DFT results

According to r²SCAN, ZrW in R-3m (remark: the magnetic order is undecided) has a total magnetic moment per atom of 0.0 μB/atom.
At the r²SCAN level, OsNbO4 in P-421m shows a total magnetic moment per atom of 0.0 μB/atom.